[r2SCAN+rVV10] SrPd3Bi3 in P63/m, hexagonal: L* (CIELAB colour) = 77, a* (CIELAB colour) = 1, yellowness (b*) = 6, CIELAB chroma C* = 6
[DFT-r2SCAN] Sc2TaWC4 in P2/m, monoclinic: K0 = 258 GPa
[r2SCAN with spin–orbit coupling] Lu(SH)S in Cmc21, orthorhombic: spin splitting of the valence band = 0.00 meV, spin-orbit-induced spin splitting in the conduction band = 6 meV
[DFT-r2SCAN] scheelite-type HoVO4: number of electrons in occupied 5d states per Ho atom = 1.1, centroid of the occupied Ho 5d PDOS (E_VBM = 0) = -3.10 eV, number of electrons in occupied 3d states per V atom = 2.9, centroid of the occupied V 3d PDOS (E_VBM = 0) = -3.36 eV, number of electrons in occupied 2p states per O atom = 4.8, centroid of the occupied O 2p PDOS (E_VBM = 0) = -2.28 eV
[DFT-HSE06] Na2MnTiF8 in Cmmm, orthorhombic: calculated band-gap energy = 2.9 eV
[DFT-r2SCAN] NbZn7 in Fm-3m, cubic (remark: metallic, and in good metals electrons carry most of the heat): Pugh's ratio B/G = 3.05, P-wave velocity VP = 4.48 km s⁻¹, shear wave velocity = 2.14 km s⁻¹, Debye-averaged speed of sound = 2.41 km s⁻¹, θD = 292 K, theoretical minimum κL = 0.81 W/(m K)
[r2SCAN+rVV10] RbCu2Br2Cl in Cmcm, orthorhombic: minimum Cu–Br interatomic distance = 2.40 Å, minimum Cu–Cl interatomic distance = 2.45 Å, minimum Rb–Br interatomic distance = 3.43 Å
[r2SCAN+U+rVV10] K3Mn2SnCl9 in P-3m1, trigonal: average atomic basin volume of potassium from Bader analysis = 24.1 Å³, average atomic basin volume of manganese from Bader analysis = 10.9 Å³, average atomic basin volume of tin from Bader analysis = 20.7 Å³, average atomic basin volume of chlorine from Bader analysis = 32.8 Å³